First-principles data

Compound  System  Theory  Remark  ΔE_seg for the lowest-energy segregation site, bulk RhAl substitutional reference (negative = attractive) [eV]
Σ5 (310)[001] symmetric tilt coincidence-site-lattice boundary in CsCl-type RhAl with Ge occupying the Al site  one solute atom per 0.84 nm²  RPBE  not checked against measurements  -0.67